Calculated properties

r2SCAN meta-GGA predicts that titanium phosphide in #194 has a field gradient Vzz (Ti) of -1.79 ×10²¹ V/m², a field gradient's asymmetry (Ti) of 0.00, a quadrupole coupling size (Ti) of 10.7 MHz and a highest NQR line (Ti) of 2.29 MHz.